A sheet of Ca2In2S5 was studied in r2SCAN+rVV10, where its ionization potential equals 5.90 eV.
Within HISS, a free-standing 2D crystal of VSe₂H (two layers, turned 180°, Se over Se) is found to have an ionization potential of 6.18 eV.